DFT results

Crystal, Case, Functional, Remark, E_reversed − E_initial (dopants fixed in place) [meV per formula unit], Psp (half the switching charge along c) [μC/cm2]
polar orthorhombic (Pca21) Hf0.5Zr0.5O2 with La on 6.25% of the cation sites and Ta on 6.25% of the cation sites, "(001) film at +2% biaxial strain, one quasi-random Hf14Zr14La2Ta2O64 cell, uniform polarization reversal through the tetragonal structure", r2SCAN, not checked against measurements, -7.8, 37.4